{"formula": "Ba(110) on TiC(001) (rock salt structure)", "xc": "r²SCAN+rVV10", "interfacial work of separation [J/m²]": 1.46, "metal–substrate work of adhesion Wa (not exceeding 2σ_metal) [J/m²]": 0.798, "contact angle [°]": 0, "interfacial separation [Å]": 2.66}
{"formula": "film of cubic ZnS(110) on Si2N2O(110)", "xc": "r²SCAN+rVV10", "interfacial work of separation [J/m²]": 0.764, "shortest film–substrate distance [Å]": 1.95, "interface dipole barrier [eV]": -0.782}
{"formula": "film of Sr3SnO(100) on Pb(100)", "xc": "r²SCAN+rVV10", "interfacial work of separation [J/m²]": 1.37, "shortest film–substrate distance [Å]": 3.09, "junction contact potential [eV]": -0.830}
{"formula": "Fddd RuAl2(001) on I4/mmm Sr4P2O(101)", "xc": "r²SCAN+rVV10", "interfacial work of separation [J/m²]": 1.33, "shortest film–substrate distance [Å]": 2.56, "interface dipole barrier [eV]": 2.90}
{"formula": "R-3m KLaO2(10-14) on P63mc InN(10-10), fit 4", "xc": "r²SCAN+rVV10", "interfacial work of separation [J/m²]": 1.14, "shortest film–substrate distance [Å]": 2.14, "interface dipole barrier [eV]": -2.25}
{"formula": "film of ZnAl2S4(110) on SrTiO3(110)", "xc": "r²SCAN+rVV10", "interfacial work of separation [J/m²]": 0.901, "shortest film–substrate distance [Å]": 1.73, "interface dipole barrier [eV]": 0.418}
{"formula": "P63/mmc Mg(0001) on P4/nmm PaAs2(001)", "xc": "r²SCAN+rVV10", "interfacial work of separation [J/m²]": 1.40, "shortest film–substrate distance [Å]": 2.70, "junction contact potential [eV]": -0.740}
{"formula": "film of AlSb(110) on HfSiO4(100)", "xc": "r²SCAN+rVV10", "interfacial work of separation [J/m²]": 1.06, "shortest film–substrate distance [Å]": 1.84, "interface dipole barrier [eV]": 0.618}